DFT results

* wurtzite aluminum nitride (P6$_3$mc), W at the Al position, charge -1, spin 2, about Cs symmetry, nucleus: N with 3 Al at 1.84 to 1.85 Å and 1 W at 2.03 Å, 2.03 Å from the atom with the most spin: r2SCAN on HSE06 geometries (remark: sensitive to the k-mesh; in a test radical the isotropic part was over 25% off the all-electron value) a$_{iso}$(¹⁴N) 2.50 MHz, ¹⁴N anisotropic hyperfine constant b (A∥ = a + 2b) -1.15 MHz